First-principles data

Q: What does r²SCAN ΔSCF on r²SCAN+rVV10 geometries give for a surface Ru atom (bonded to 9 Ru, and to 2 C of the adsorbate; level with the adsorbate-free surface's top heavy atom; one of 2 alike) beside intact adsorbed MgCp2 on bare Ru(0001) (coverage 0.99 per nm²) (remark: its lab check passed, but had no case like this; partly dissociated, with a bond stretched by over 18%)?
A: The Ru 3d5/2 core-level binding energy relative to EF (calibrated against one experimental peak) is 279.72 eV, the XPS chemical shift of Ru 3d5/2 from the substrate component is -0.27 eV, the initial-state contribution to the Ru 3d5/2 core-level shift relative to the substrate peak is -0.22 eV and the final-state component of the Ru 3d5/2 CLS (referenced to the substrate line) is -0.05 eV.